Crystal; Space group; Case; Theory; Remark; Highest zone-center phonon frequency [cm-1]
CoIn2; P4/mmm; -; HSE06; without LO-TO splitting; 229
Y2PdAg; P4/mmm; biaxially strained by -2% in the (110) plane; HSE06; without LO-TO splitting; 179